Computed values

Calculations on the (11-20) surface of YNi4Ga2Al (R-3m) (10.0 Å film) with PBEsol yield a N(E) within ~0.2 eV of EF of 0.604 states/eV per atom.
Calculations on a film, in (100) orientation, of CoZnSn (roughly 10 angstroms thick, using the ordered phase's crystallographic axes, outermost cobalt atoms replaced by manganese) with PBEsol yield a N(E) within ~0.2 eV of EF of 0.653 states/eV per atom, a spin polarisation of the electronic states near the Fermi level of -8.61 % and a maximum atom-resolved spin moment of 3.050 μ_B.